rhombohedral Cr3VO6 (space group R-3) by r²SCAN+U -> V/N 9.8 Å³ per atom
hexagonal LuCl3 (space group P63/mmc) by r2SCAN meta-GGA -> V/N 35.4 Å³ per atom
monoclinic Cs2Si2S5 (space group C2/c) by HSEsol -> V/N 31.3 Å³ per atom
monoclinic NaFeTcCl6 (space group C2) by r²SCAN+U -> V/N 23.4 Å³ per atom